DFT results

ZrSb (space group P213) by DFT-r2SCAN -> electron phonon coupling lambda 0.29, three lowest branches share of lambda 18 %, superconducting temperature 0.00 K, superconducting temperature anisotropic 0.00 K, Sommerfeld coefficient with phonon enhancement 2.7 mJ/(K² mol of formula units), states of both spins at Fermi level 0.44 per eV per atom
ScRhSb (space group F-43m) by PBEsol+SOC -> electron phonon coupling lambda 0.43, three lowest branches share of lambda 35 %, superconducting temperature 0.52 K, superconducting temperature anisotropic 0.54 K, superconducting temperature by McMillan's formula 0.60 K, superconducting temperature by Allen and Dynes formula 0.61 K
Nb5S4 (space group I4/m) by DFT-r2SCAN -> electron phonon coupling lambda 0.77, three lowest branches share of lambda 34 %, superconducting temperature 6.7 K, superconducting temperature anisotropic 7.5 K, superconducting temperature by McMillan's formula 7.2 K, superconducting temperature by Allen and Dynes formula 7.5 K
YAu2 (space group I4/mmm) by DFT-r2SCAN -> electron phonon coupling lambda 0.22, three lowest branches share of lambda 45 %, superconducting temperature 0.00 K, superconducting temperature anisotropic 0.00 K, Sommerfeld coefficient with phonon enhancement 3.0 mJ/(K² mol of formula units), states of both spins at Fermi level 0.34 per eV per atom
GdIr3B2 (space group P6/mmm) by DFT-PBEsol -> electron phonon coupling lambda (carriers by spin, minority) 0.66, transport electron phonon coupling (carriers by spin, minority) 0.73
Ca3Mg4Ga4 (space group Immm) by DFT-r2SCAN -> electron phonon coupling lambda 0.43, three lowest branches share of lambda 27 %, superconducting temperature 0.42 K, superconducting temperature anisotropic 0.49 K, superconducting temperature by McMillan's formula 0.50 K, superconducting temperature by Allen and Dynes formula 0.50 K
Hf2Si (space group I4/mcm) by PBEsol+SOC -> electron phonon coupling lambda 0.24, three lowest branches share of lambda 17 %, superconducting temperature 0.00 K, superconducting temperature anisotropic 0.00 K, Sommerfeld coefficient with phonon enhancement 3.9 mJ/(K² mol of formula units), states of both spins at Fermi level 0.44 per eV per atom
NbSe3 (space group P2_1/m) by DFT-PBEsol -> electron phonon coupling lambda 0.46, three lowest branches share of lambda 24 %, superconducting temperature 0.61 K, superconducting temperature anisotropic 1.5 K, superconducting temperature by McMillan's formula 0.71 K, superconducting temperature by Allen and Dynes formula 0.73 K [observed: superconducting temperature = 0.9 K (filamentary superconductivity, compacted powder)]
A15 Zr3Hg by DFT-r2SCAN -> electron phonon coupling lambda 0.33, three lowest branches share of lambda 14 %, superconducting temperature 0.00 K, superconducting temperature anisotropic 0.00 K, Sommerfeld coefficient with phonon enhancement 9.0 mJ/(K² mol of formula units), states of both spins at Fermi level 0.72 per eV per atom
SrPdZn (space group Pnma) by DFT-r2SCAN -> electron phonon coupling lambda 0.26, three lowest branches share of lambda 19 %, superconducting temperature 0.00 K, superconducting temperature anisotropic 0.00 K, Sommerfeld coefficient with phonon enhancement 3.3 mJ/(K² mol of formula units), states of both spins at Fermi level 0.37 per eV per atom
HoNi4B (space group P6/mmm) by DFT-r2SCAN -> electron phonon coupling lambda 0.23, three lowest branches share of lambda 16 %, superconducting temperature without 4f moments 0.00 K, superconducting temperature anisotropic without 4f moments 0.00 K, Sommerfeld coefficient with phonon enhancement 6.3 mJ/(K² mol of formula units), states of both spins at Fermi level 0.36 per eV per atom
BaSrPdAg (space group Amm2) by DFT-r2SCAN -> electron phonon coupling lambda 0.19, three lowest branches share of lambda 40 %, superconducting temperature 0.00 K, superconducting temperature anisotropic 0.00 K, Sommerfeld coefficient with phonon enhancement 5.0 mJ/(K² mol of formula units), states of both spins at Fermi level 0.44 per eV per atom
Bi2InTe4 (space group R-3m) by PBEsol+SOC -> electron phonon coupling lambda 1.25, three lowest branches share of lambda 22 %, superconducting temperature 7.4 K, superconducting temperature anisotropic 7.7 K, superconducting temperature by McMillan's formula 7.1 K, superconducting temperature by Allen and Dynes formula 7.7 K
Ba3Al2Sn2 (space group Immm) by DFT-r2SCAN -> electron phonon coupling lambda 0.30, three lowest branches share of lambda 11 %, superconducting temperature 0.00 K, superconducting temperature anisotropic 0.00 K, Sommerfeld coefficient with phonon enhancement 7.5 mJ/(K² mol of formula units), states of both spins at Fermi level 0.35 per eV per atom
Li2CdSn (space group Fm-3m) by PBEsol+SOC -> electron phonon coupling lambda 0.68, three lowest branches share of lambda 64 %, superconducting temperature 1.9 K, superconducting temperature anisotropic 2.0 K, superconducting temperature by McMillan's formula 2.2 K, superconducting temperature by Allen and Dynes formula 2.3 K
Re3N (space group P-6m2) by PBEsol+SOC -> electron phonon coupling lambda 0.46, three lowest branches share of lambda 33 %, superconducting temperature 1.2 K, superconducting temperature anisotropic 1.4 K, superconducting temperature by McMillan's formula 1.4 K, superconducting temperature by Allen and Dynes formula 1.4 K
Zr4Rh7Ge6 (space group Im-3m) by DFT-r2SCAN -> electron phonon coupling lambda 0.34, three lowest branches share of lambda 6 %, superconducting temperature 0.00 K, superconducting temperature anisotropic 0.00 K, Sommerfeld coefficient with phonon enhancement 17 mJ/(K² mol of formula units), states of both spins at Fermi level 0.32 per eV per atom
Ir2ZrIn (space group I4/mmm) by PBEsol+SOC -> electron phonon coupling lambda 0.19, three lowest branches share of lambda 46 %, superconducting temperature 0.00 K, superconducting temperature anisotropic 0.00 K, Sommerfeld coefficient with phonon enhancement 3.0 mJ/(K² mol of formula units), states of both spins at Fermi level 0.27 per eV per atom
YPdSn (space group P-62m) by DFT-r2SCAN -> electron phonon coupling lambda 0.21, three lowest branches share of lambda 30 %, superconducting temperature 0.00 K, superconducting temperature anisotropic 0.00 K, Sommerfeld coefficient with phonon enhancement 2.9 mJ/(K² mol of formula units), states of both spins at Fermi level 0.34 per eV per atom
HfRh4Zn2Al (space group P4/mmm) by PBEsol+SOC -> electron phonon coupling lambda 0.11, three lowest branches share of lambda 28 %, superconducting temperature 0.00 K, superconducting temperature anisotropic 0.00 K, Sommerfeld coefficient with phonon enhancement 5.1 mJ/(K² mol of formula units), states of both spins at Fermi level 0.24 per eV per atom
TiV3Ga2C2 (space group P3m1) by DFT-r2SCAN -> electron phonon coupling lambda 0.25, three lowest branches share of lambda 16 %, superconducting temperature 0.00 K, superconducting temperature anisotropic 0.00 K, Sommerfeld coefficient with phonon enhancement 9.9 mJ/(K² mol of formula units), states of both spins at Fermi level 0.42 per eV per atom
YZnGe (space group P6_3/mmc) by DFT-r2SCAN -> electron phonon coupling lambda 0.19, three lowest branches share of lambda 13 %, superconducting temperature 0.00 K, superconducting temperature anisotropic 0.00 K, Sommerfeld coefficient with phonon enhancement 1.5 mJ/(K² mol of formula units), states of both spins at Fermi level 0.17 per eV per atom
Sc2AlSi2 (space group P4/mbm) by DFT-r2SCAN -> electron phonon coupling lambda 0.27, three lowest branches share of lambda 14 %, superconducting temperature 0.00 K, superconducting temperature anisotropic 0.00 K, Sommerfeld coefficient with phonon enhancement 4.6 mJ/(K² mol of formula units), states of both spins at Fermi level 0.31 per eV per atom
In4Sb3Se (space group I-42m) by PBEsol+SOC -> electron phonon coupling lambda 0.38, three lowest branches share of lambda 36 %, superconducting temperature 0.00 K, superconducting temperature anisotropic 0.00 K, Sommerfeld coefficient with phonon enhancement 6.8 mJ/(K² mol of formula units), states of both spins at Fermi level 0.26 per eV per atom
BaAl2Si2 (space group Cmcm) by DFT-r2SCAN -> electron phonon coupling lambda 0.43, three lowest branches share of lambda 22 %, superconducting temperature 0.40 K, superconducting temperature anisotropic 1.4 K, superconducting temperature by McMillan's formula 0.47 K, superconducting temperature by Allen and Dynes formula 0.48 K
CdI2-type TiTe2 by DFT-r2SCAN -> electron phonon coupling lambda 0.29, three lowest branches share of lambda 20 %, superconducting temperature 0.00 K, superconducting temperature anisotropic 0.00 K, Sommerfeld coefficient with phonon enhancement 3.6 mJ/(K² mol of formula units), states of both spins at Fermi level 0.39 per eV per atom
Sc8CN3 (space group R-3m) by DFT-r2SCAN -> electron phonon coupling lambda 0.27, three lowest branches share of lambda 9 %, superconducting temperature 0.00 K, superconducting temperature anisotropic 0.00 K, Sommerfeld coefficient with phonon enhancement 20 mJ/(K² mol of formula units), states of both spins at Fermi level 0.57 per eV per atom
tau4-FeAl3Si2 (space group Pbcn) by DFT-r2SCAN -> electron phonon coupling lambda 0.51, three lowest branches share of lambda 10 %, superconducting temperature 2.1 K, superconducting temperature anisotropic 2.2 K, superconducting temperature by McMillan's formula 2.4 K, superconducting temperature by Allen and Dynes formula 2.4 K
Zr2NiAs2 (space group P6_3/mmc) by DFT-r2SCAN -> electron phonon coupling lambda 0.18, three lowest branches share of lambda 27 %, superconducting temperature 0.00 K, superconducting temperature anisotropic 0.00 K, Sommerfeld coefficient with phonon enhancement 2.2 mJ/(K² mol of formula units), states of both spins at Fermi level 0.16 per eV per atom
RhHf2N2 (space group I4/mmm) by PBEsol+SOC -> electron phonon coupling lambda 0.34, three lowest branches share of lambda 47 %, superconducting temperature 0.00 K, superconducting temperature anisotropic 0.34 K, Sommerfeld coefficient with phonon enhancement 4.4 mJ/(K² mol of formula units), states of both spins at Fermi level 0.28 per eV per atom
Ca2Cu2Ga (space group Immm) by DFT-r2SCAN -> electron phonon coupling lambda 0.32, three lowest branches share of lambda 36 %, superconducting temperature 0.00 K, superconducting temperature anisotropic 0.00 K, Sommerfeld coefficient with phonon enhancement 6.2 mJ/(K² mol of formula units), states of both spins at Fermi level 0.40 per eV per atom
CaNiGe (space group P4/nmm) by DFT-r2SCAN -> electron phonon coupling lambda 0.51, three lowest branches share of lambda 44 %, superconducting temperature 1.1 K, superconducting temperature anisotropic 1.3 K, superconducting temperature by McMillan's formula 1.2 K, superconducting temperature by Allen and Dynes formula 1.3 K